## non-crystalline Al2O3 on top of a single MoS2 monolayer, mean line of the regular S atoms inside the monolayer MoS2 in a stack
PBEsol on HSE06+D3(BJ) geometries results
remark: one small model of the interface
standard deviation of per-atom S 2p shifts in the initial-state approximation: 0.05 eV